Task: estimate the r2SCAN on HSE06 geometries result for the C–Ba complex (C_{O}–Ba_{Hf}) in baddeleyite-type HfO2 (charge +1, spin 1/2, on the O site with 3 Hf at a mean 2.08 Å, about C1 symmetry, nucleus: Hf with 6 O at 2.07 to 2.22 Å and 1 C at 2.37 Å, 2.37 Å from the atom with the most spin) (remark: this charge is never the stable one).
Answer: ∫(ρ↑ − ρ↓) dV over the atom's Voronoi cell 0.013 electrons